Simulation summary

optB88-vdW//r²SCAN+rVV10 gives the reaction HfCp(NMe2)3 → Hf(C5H5)(NMe2)2* + NMe2* (HfCp(NMe2)3 = (cyclopentadienyl)tris(dimethylamido)hafnium) at a full inhibitor layer of pyridine (bound by pyridine → C5H4N* + ½ H2; 4.7 per nm²) on bare W(110) (1.48 nm² cell) (remark: not checked against measurements; from a constrained structure, not a true saddle) an ETS relative to the separated reactants of 5.03 eV, a transition-state energy relative to the adsorbed state of 5.91 eV and a ΔE‡ shift of the TS level by the inhibitor (inhibited − uninhibited, best site on each) of 7.26 eV.

rev-vdW-DF2//r²SCAN+rVV10 gives the reaction Mo(CO)6 → Mo(CO)5* + CO at a full inhibitor layer of pivalic acid (bound by tBuCOOH + OH* → C5H9O2* + H2O; 2.8 per nm²), less one molecule per cell, on amorphous SiO2 with 4.1 OH per nm² (1.45 nm² cell) (remark: not checked against measurements; one patch of a glass that a learned potential made; the slab has a lower form) an ETS relative to the separated reactants of 0.85 eV, a transition-state energy relative to the adsorbed state of 1.42 eV, a ΔE‡ shift of the TS level by the inhibitor (inhibited − uninhibited, best site on each) of 0.33 eV, a reaction energy with the products still adsorbed, referenced to the separated reactants of 0.47 eV and a reaction energy between isolated reactants and isolated products of 0.70 eV.

r²SCAN+rVV10 gives the reaction O-H* + MoO2Cl2 → O-MoO2Cl* + HCl at a full inhibitor layer of aniline (bound by aniline + OH* → C6H6N* + H2O; 4.5 per nm²) on amorphous Al2O3 with 7.2 OH per nm² (1.11 nm² cell) (remark: not checked against measurements; an unconfirmed saddle; one patch of a glass that a learned potential made; the slab has a lower form) an ETS relative to the separated reactants of 1.52 eV and a transition-state energy relative to the adsorbed state of 1.83 eV.

ωB97M-V//r²SCAN+rVV10 predicts that the reaction Mo(CO)6 → MoC6O6(NH2)* (in which the surface's Si-N bond parts, with what it took from the surface in brackets) at a full inhibitor layer of butyltrihydroxysilane (bound by Si(nBu)(OH)3 + NH2* → SiC4H11O3* + NH3; 3.4 per nm²), less one molecule per cell, on a-Si3N4 surface bearing 4.3 NH2 groups and 4.3 NH groups per nm² (1.16 nm² supercell) (remark: not checked against measurements; its edge-sharing tetrahedra may be unusually reactive; one patch of a glass that a learned potential made; the reference layer relaxed to a lower form; the slab has a lower form) has an ETS relative to the separated reactants of 1.59 eV, a transition-state energy relative to the adsorbed state of 2.47 eV, a ΔE‡ shift of the TS level by the inhibitor (inhibited − uninhibited, best site on each) of 0.42 eV and a reaction energy with the products still adsorbed, referenced to the separated reactants of 0.40 eV.

rev-vdW-DF2//r²SCAN+rVV10 gives the reaction [C4H9S]* + HfCl4 → Cl* + [C4H9S]HfCl3 at a full inhibitor layer of butanethiol (bound by BuSH → C4H9S* + ½ H2; 5.7 per nm²), less one molecule per cell, on bare (0001) face of ruthenium (1.57 nm² supercell) (remark: not checked against measurements; from a constrained structure, not a true saddle; the top may be a constrained point on the way into the layer) an ETS relative to the separated reactants of 0.99 eV.

ωB97M-V//r²SCAN+rVV10 gives the reaction Hf(NMe2)4 → HfC8H24N4(H)* (in which the surface's O-H bond parts, with what it took from the surface in brackets; Hf(NMe2)4 = tetrakis(dimethylamido)hafnium) at a full inhibitor layer of chlorotrimethylsilane (bound by SiMe3Cl + H* → SiC3H9* + HCl; 2.5 per nm²), less one molecule per cell, on amorphous HfO2 with 6.7 OH per nm² (1.19 nm² cell) (remark: not checked against measurements; one patch of a glass that a learned potential made) an ETS relative to the separated reactants of -0.91 eV, a transition-state energy relative to the adsorbed state of 0.29 eV and a ΔE‡ shift of the TS level by the inhibitor (inhibited − uninhibited, best site on each) of 1.74 eV.

optB88-vdW//r²SCAN+rVV10 predicts that the reaction O-[C3H9Si]* + Hf(NMe2)4 → O-Hf(NMe2)3* + [C3H9Si]NMe2 (Hf(NMe2)4 = tetrakis(dimethylamido)hafnium) at a full inhibitor layer of (dimethylamino)trimethylsilane (bound by SiMe3(NMe2) + H* → SiC3H9* + C2H7N; 3.4 per nm²), less one molecule per cell, on amorphous TiO2 film surface with an areal OH density of 4.1/nm² (1.46 nm² supercell) (remark: not checked against measurements; an unconfirmed saddle; one patch of a glass that a learned potential made) has an ETS relative to the separated reactants of 0.82 eV and a transition-state energy relative to the adsorbed state of 1.98 eV.

optB88-vdW//r²SCAN+rVV10 gives the reaction Ru(tmm)(CO)3 → Ru(tmm)(CO)2* + CO (Ru(tmm)(CO)3 = tricarbonyl(trimethylenemethane)ruthenium) at a full inhibitor layer of 3-hexyne (bound by hexyne + H* → C6H11*; 2.8 per nm²) on model native oxide of Cu: Cu2O(100), bridging OH coverage 5.6 per nm² (1.43 nm² supercell) (remark: not checked against measurements; a higher saddle may lie on the way; an unconfirmed saddle) an ETS relative to the separated reactants of 1.99 eV, a transition-state energy relative to the adsorbed state of 2.65 eV and a ΔE‡ shift of the TS level by the inhibitor (inhibited − uninhibited, best site on each) of 1.32 eV.

rev-vdW-DF2//r²SCAN+rVV10 predicts that the reaction [C2H6N]* + Ru(tmm)(CO)3 → [C2H6N]Ru(tmm)(CO)2* + CO (Ru(tmm)(CO)3 = tricarbonyl(trimethylenemethane)ruthenium) at a full inhibitor layer of bis(dimethylamino)dimethylsilane (bound by SiMe2(NMe2)2 → SiC4H12N* + C2H6N*; 1.1 per nm²) on bare TiN(100) (1.78 nm² cell) (remark: not checked against measurements; its electronic state is in doubt) has an ETS relative to the separated reactants of 1.05 eV and a transition-state energy relative to the adsorbed state of 1.64 eV.

optB88-vdW//r²SCAN+rVV10 predicts that the reaction Hf(NMe2)4 → C8H23HfN4* + H* (by C-H scission; Hf(NMe2)4 = tetrakis(dimethylamido)hafnium) at a full inhibitor layer of trichloro(propyl)silane (bound by Si(nPr)Cl3 → SiC3H7Cl2* + Cl*; 2.0 per nm²), less one molecule per cell, on bare (111) face of copper (1.48 nm² supercell) (remark: not checked against measurements; the inhibitors move aside, over an unknown barrier) has an ETS relative to the separated reactants of -0.79 eV, a transition-state energy relative to the adsorbed state of 0.75 eV and a reaction energy with the products still adsorbed, referenced to the separated reactants of -1.40 eV.